Simulation summary

Task: estimate the optB88-vdW result for a neutral tellurium antisite on the tungsten site (site 2 of 4) in ordered WSe₀.₂₅Te₁.₇₅ (Pm, #6) (pure-element reservoirs, 24-atom supercell) (remark: doubtful: it includes the strain energy of another functional's geometry).
Answer: formation enthalpy 3.21 eV

Q: What does DFT (PBE) give for RuFeBiMnO₆ (R3, #146) (remark: not the ground state; doubtful: it includes the strain energy of another functional's geometry)?
A: The enthalpy of formation is -1.11 eV per atom.